Calculated properties

| Formula | Symmetry | System | Theory | Remark | Result |
|---|---|---|---|---|---|
| Co8TaTi3 | P-4m2, tetragonal | Fe-for-Co substitution (FeCo) (site 1 of 2), 6.25% Fe | SOGGA11 | - | electronic DOS in a window of about ±0.4 eV centered on the Fermi energy 1.432 states/eV per atom; spin polarisation near the Fermi level -1.43 %; highest spin moment of any atom 0.402 Bohr magnetons |
| Ta7Cr | R-3m | neutral B interstitial, 32-atom cell | r²SCAN | - | electronic DOS in a window of about ±0.4 eV centered on the Fermi energy 1.079 states/eV per atom |
| Pd2Si | P4/nmm, tetragonal | - | LAK | - | electronic DOS in a window of about ±0.4 eV centered on the Fermi energy 0.159 states/eV per atom |
| L12 NbRh3 | - | Cu-for-Rh substitution (CuRh), 8.33% Cu | r²SCAN | - | electronic DOS in a window of about ±0.4 eV centered on the Fermi energy 0.611 states/eV per atom |
| SSb3Te4Y8 | R-3m, rhombohedral | Si-for-Sb substitution (SiSb), 1 in 6 | OFR2 | - | electronic DOS in a window of about ±0.4 eV centered on the Fermi energy 0.424 states/eV per atom |
| γ-O5Ti3 | - | Bi-for-Ti substitution (BiTi) (site 1 of 2), 1 in 12 | GFN1-xTB (tight binding) | - | electronic DOS in a window of about ±0.4 eV centered on the Fermi energy 1.329 states/eV per atom |
| In2IrZn | P63/mmc, hexagonal | neutral Ir antisite on the In site (IrIn), 32-atom cell | r²SCAN | - | electronic DOS in a window of about ±0.4 eV centered on the Fermi energy 0.318 states/eV per atom |
| Au3Ca4Sb | I4/mmm, tetragonal | - | HSE | doubtful | electronic DOS in a window of about ±0.4 eV centered on the Fermi energy 0.387 states/eV per atom |